DFT results

- gaseous GeH2(AsH3), name: (arsine)dihydridogermanium: CCSD(T)//ωB97X-D3(BJ) (remark: not checked against measurements) vertical ionization potential 8.34 eV, IP_ad 7.65 eV, electron affinity (adiabatic, anion rearranged) 0.67 eV, vertical electron detachment energy of the rearranged anion 1.88 eV
- gaseous ZrCpCl, name: chloro(cyclopentadienyl)zirconium: ωB97M-V//ωB97X-D3(BJ) (remark: not checked against measurements) vertical ionization potential 6.23 eV, IP_ad 6.21 eV, vertical EA 0.58 eV
- gaseous SiCl2(py), name: dichloro(pyridine)silicon: B2GP-PLYP-D3(BJ)//ωB97X-D3(BJ) (remark: not checked against measurements) vertical ionization potential 7.96 eV, IP_ad 7.07 eV, vertical EA 0.62 eV, adiabatic electron affinity (AEA) 1.11 eV, first VDE of the corresponding monoanion 1.43 eV
- gaseous InMe2(NMe3), name: dimethyl(trimethylamine)indium: PBE0-D3(BJ)//ωB97X-D3(BJ) (remark: not checked against measurements) vertical ionization potential 5.86 eV, IP_ad 4.90 eV, vertical EA 0.22 eV, adiabatic electron affinity (AEA) 0.77 eV, first VDE of the corresponding monoanion 1.12 eV
- gaseous ScCl2(NHMe), name: dichloro(methylamido)scandium: r²SCAN-D4//ωB97X-D3(BJ) (remark: not checked against measurements) vertical ionization potential 9.22 eV, IP_ad 8.50 eV, vertical EA 0.89 eV, adiabatic electron affinity (AEA) 1.10 eV, first VDE of the corresponding monoanion 1.28 eV
- gaseous SnHEt2, name: diethylhydridotin: r²SCAN-D4//ωB97X-D3(BJ) (remark: not checked against measurements) vertical ionization potential 7.32 eV, IP_ad 6.59 eV, vertical EA 0.95 eV, adiabatic electron affinity (AEA) 1.61 eV, first VDE of the corresponding monoanion 1.94 eV
- gaseous TiCl4(OMe2), name: tetrachloro(dimethyl ether)titanium: ωB97M-V//ωB97X-D3(BJ) (remark: not checked against measurements) vertical ionization potential 10.79 eV, IP_ad 9.70 eV, vertical EA 2.39 eV, adiabatic electron affinity (AEA) 2.97 eV
- gaseous CuCp(NH3), name: ammine(cyclopentadienyl)copper: ωB97M-V//ωB97X-D3(BJ) (remark: not checked against measurements) vertical ionization potential 6.85 eV, IP_ad 6.73 eV
- gaseous Hf(CH2tBu)Cl3, name: trichloro(neopentyl)hafnium: ωB97M-V//ωB97X-D3(BJ) (remark: not checked against measurements) vertical ionization potential 9.72 eV, AIE (cation rearranges) 8.81 eV, vertical EA 0.28 eV, adiabatic electron affinity (AEA) 0.81 eV, first VDE of the corresponding monoanion 1.81 eV
- gaseous InMe2(PH3), name: dimethyl(phosphine)indium: CCSD(T)//ωB97X-D3(BJ) (remark: not checked against measurements) vertical ionization potential 6.13 eV, IP_ad 5.27 eV, vertical EA 0.62 eV, adiabatic electron affinity (AEA) with the anion as a loose complex of fragments 1.21 eV, anion vertical detachment energy (anion consists of loosely bound fragments) 1.63 eV
- gaseous SiHFBr2, name: dibromofluorosilane: PBE0-D3(BJ)//ωB97X-D3(BJ) vertical ionization potential 10.81 eV, IP_ad 10.43 eV
- gaseous RhCp(NH3), name: ammine(cyclopentadienyl)rhodium: PBE0-D3(BJ)//ωB97X-D3(BJ) (remark: not checked against measurements) vertical ionization potential 5.93 eV, IP_ad 5.67 eV
- gaseous HfF4(OMe2), name: (dimethyl ether)tetrafluorohafnium: r²SCAN-D4//ωB97X-D3(BJ) (remark: not checked against measurements) vertical ionization potential 11.19 eV, IP_ad (cation is a complex of weakly interacting fragments) 10.08 eV
- gaseous AlBr3, name: aluminium tribromide: r²SCAN-D4//ωB97X-D3(BJ) (remark: this method's mean absolute error is over its lab check's limit) vertical ionization potential 10.18 eV
- gaseous GeF(OH)3, name: fluorotrihydroxygermane: CCSD(T)//ωB97X-D3(BJ) (remark: not checked against measurements) vertical ionization potential 12.61 eV, IP_ad 11.59 eV, adiabatic electron affinity (AEA) 0.20 eV, first VDE of the corresponding monoanion 2.62 eV
- gaseous IrCl(CO)2, name: dicarbonylchloroiridium: ωB97M-V//ωB97X-D3(BJ) (remark: not checked against measurements) vertical ionization potential 9.50 eV, IP_ad 9.26 eV, vertical EA 1.56 eV, adiabatic electron affinity (AEA) 2.02 eV, first VDE of the corresponding monoanion 2.56 eV
- gaseous ReI5, name: rhenium pentaiodide: r²SCAN-D4//ωB97X-D3(BJ) (remark: not checked against measurements; includes a large, rough spin-orbit shift) vertical ionization potential 7.82 eV
- gaseous SiCl3(OSiH3), name: trichloro(siloxy)silane: B2GP-PLYP-D3(BJ)//ωB97X-D3(BJ) (remark: not checked against measurements) vertical ionization potential 11.58 eV, IP_ad 10.63 eV, adiabatic electron affinity (AEA) 0.42 eV, first VDE of the corresponding monoanion 2.76 eV
- gaseous nBuNH2, name: butylamine: ωB97M-V//ωB97X-D3(BJ) vertical ionization potential 9.29 eV, IP_ad 8.55 eV
- gaseous CrOCl, name: chlorooxochromium: PBE0-D3(BJ)//ωB97X-D3(BJ) (remark: not checked against measurements) vertical ionization potential 9.47 eV, vertical EA 1.70 eV, adiabatic electron affinity (AEA) 1.93 eV, first VDE of the corresponding monoanion 2.16 eV
- gaseous Sb(vinyl)2, name: divinylantimony: PBE0-D3(BJ)//ωB97X-D3(BJ) (remark: not checked against measurements) vertical ionization potential 7.20 eV, IP_ad 7.19 eV, vertical EA 1.18 eV, adiabatic electron affinity (AEA) 1.31 eV, first VDE of the corresponding monoanion 1.30 eV
- gaseous Ge(NMe2)2, name: bis(dimethylamido)germanium: ωB97M-V//ωB97X-D3(BJ) (remark: not checked against measurements) vertical ionization potential 7.71 eV, IP_ad 7.35 eV, adiabatic electron affinity (AEA) 0.03 eV, first VDE of the corresponding monoanion 0.42 eV
- gaseous BMe2F, name: fluorodimethylborane: B2GP-PLYP-D3(BJ)//ωB97X-D3(BJ) vertical ionization potential 11.23 eV, IP_ad 10.39 eV
- gaseous GeMe2F2, name: difluorodimethylgermane: B2GP-PLYP-D3(BJ)//ωB97X-D3(BJ) (remark: not checked against measurements) vertical ionization potential 11.33 eV, IP_ad 10.51 eV